Computed values

Ti2Pt6CuAg3 in Cm
functional: rev-vdW-DF2
remark: doubtful: it includes the strain energy of another functional's geometry
mixing energy relative to TiPt3Ag2 and TiPt3Cu2 in the Cmmm structure: 13.59 meV atom⁻¹

Hf3N in P6322, substitutional Sn impurity at the Hf site, site fraction 1/18
functional: mBEEF
density of states N(E) averaged over approximately EF ± 0.4 eV: 0.510 states/eV per atom

Ba5Mg4In4 in C2/m
functional: r2SCAN+SOC
remark: doubtful: it includes the strain energy of another functional's geometry
formation enthalpy: -0.37 eV per atom

WIr(1 1 0) surface in P4/mmm, 9.7 Å thick film
functional: HSE06 hybrid DFT
work function φ: 4.75 eV

LiCrSe2(11-20) surface in R-3m, 11.0 Å thick film
functional: r2SCAN meta-GGA
highest spin moment of any atom: 3.101 μ_B

TaPd2Zn in P4/mmm, (110) surface, 4.0 Å film
functional: HSE06 hybrid DFT
remark: doubtful: it includes the strain energy of another functional's geometry
γ_surf: 1.93 J/m²

Ba4Ir2O9 in P-3m1, substitutional Cl impurity at the O site (5-fold site), site fraction 1/18
functional: r2SCAN meta-GGA
density of states N(E) averaged over approximately EF ± 0.4 eV: 0.287 states/eV per atom
spin polarization near the Fermi level: -75.96 %
total spin moment per cell: 7 μ_B
highest spin moment of any atom: 0.917 μ_B

Rb3ZnH5 in I4/mcm, substitutional Sb impurity at the Zn site, site fraction 1/4
functional: GW (G0W0 from HSE06)
remark: doubtful
computed maximum bandgap in the neighbourhood of the Fermi energy: 2.639 eV

Ca3Pt4Ga4 in I-42m, neutral Ca-site vacancy (site 1 of 2), 33-atom host supercell, chemical potentials taken from the elemental phases
functional: vdW-DF3-opt2
remark: doubtful: it includes the strain energy of another functional's geometry
formation energy E_f: 2.58 eV

YCu4(0 0 1) surface in I4/mmm, 6.7 Å thick film
functional: BEEF-vdW
density of states N(E) averaged over approximately EF ± 0.2 eV: 0.441 states/eV per atom

ordered ZnSn0.5Ge0.5N2 in Pc
functional: AM05
remark: doubtful: it includes the strain energy of another functional's geometry
mixing energy relative to ZnGeN2 and ZnSnN2 in the Pna21 structure: 5.999 meV atom⁻¹

La2Ga2Sn in P4/mbm, substitutional Al impurity at the Ga site, site fraction 1/12
functional: DFT (PBEsol)
density of states N(E) averaged over approximately EF ± 0.4 eV: 0.624 states/eV per atom

MgCu5(10-10) surface in R32, 5.2 Å thick film
functional: r2SCAN meta-GGA
density of states N(E) averaged over approximately EF ± 0.2 eV: 0.396 states/eV per atom

Mg2NiSi(11-20) surface in P63/mmc, 4.1 Å thick film
functional: DFT-LDA
density of states N(E) averaged over approximately EF ± 0.2 eV: 0.506 states/eV per atom

RbScIn2Cl6 in R3, neutral Sc on the In site (site 2 of 2), 40-atom host supercell, chemical potentials taken from the elemental phases
functional: HSE06 hybrid DFT
remark: doubtful: it includes the strain energy of another functional's geometry
formation energy E_f: -0.90 eV

Sn2GeS2Se4, substitutional Bi impurity at the Sn site in a sheet, 7.14% Bi-doped
functional: DFT (PBEsol)
total spin moment per cell: 1 μ_B
highest spin moment of any atom: 0.112 μ_B

LaYCu4O8 in I-4
functional: HSE06 hybrid DFT
highest spin moment of any atom: 0.461 μ_B

MgPb2S3 in P-3m1
functional: DFT (PBEsol)
Debye temperature derived from elastic moduli: 262.7 K

Ga2AlP2Sb in Imm2
functional: r2SCAN+SOC
effective mass of electrons: 0.21 m_0

Mg4MnPd5 in P4/mmm, (110) surface, 8.5 Å film
functional: DFT (PBEsol)
remark: not the ground state; doubtful
density of states N(E) averaged over approximately EF ± 0.2 eV: 0.426 states/eV per atom

VSnS4(1 1 0) surface in Imma, 4.9 Å thick film
functional: HSEsol
remark: doubtful
ionisation energy: 6.36 eV

PtPdSi in Pnma, neutral Pd-site vacancy, 24-atom host supercell, chemical potentials taken from the elemental phases
functional: PET-OMAD-S (machine-learned potential)
formation energy E_f: 1.38 eV

Rh5Pd in P4/mmm, (101) surface, 10.4 Å film
functional: r2SCAN meta-GGA
work function φ: 4.75 eV

Tl2O (thallium(I) oxide) in R-3m, sheet, 2-layer stack
functional: rev-vdW-DF2
electron affinity: 4.00 eV

Pb3Cd2S5 in C2/m, neutral S vacancy (site 2 of 3), 30-atom cell, from the pure elements
functional: HSE06 hybrid DFT
remark: doubtful: it includes the strain energy of another functional's geometry
formation energy E_f: 2.33 eV

MgScGa, (110) film, approximately 9 Å thick
functional: DFT (PBEsol)
remark: doubtful: the gap is so narrow that the bands may be crossed or inverted
computed Eg: 0.12 eV

Ti2Ta3Ge3 in P63/mcm, neutral Ti-site vacancy, 32-atom host supercell, chemical potentials taken from the elemental phases
functional: DFT (PBEsol)
formation energy E_f: 2.13 eV

A15 Cr3Rh, substitutional Ru impurity at the Rh site, site fraction 1/8
functional: r2SCAN meta-GGA
density of states N(E) averaged over approximately EF ± 0.4 eV: 1.348 states/eV per atom

C40 chromium disilicide, substitutional Pb impurity at the Cr site, site fraction 1/9
functional: r2SCAN meta-GGA
a-axis lattice constant: 4.488 Å
lattice parameter c: 6.428 Å
average nearest-neighbor distance at the 10-coordinate dopant site: 2.716 Å
change in cell volume per atom: 8.081 %

HfTiMo2N4 in C2/m, (010) surface, 7.2 Å film
functional: DFT-LDA
density of states N(E) averaged over approximately EF ± 0.2 eV: 0.560 states/eV per atom

ordered Ta0.5Nb0.5As1.25P0.75 in Cm, neutral As on the Ta site (next to 4 As, 1 Nb, 4 P and 2 Ta), 36-atom supercell
functional: DFT-LDA
computed energy gap between occupied and unoccupied states: 0.000 eV

Y4CTe2(0 0 1) surface in C2/m, 7.3 Å thick film
functional: DFT-LDA
work function φ: 3.16 eV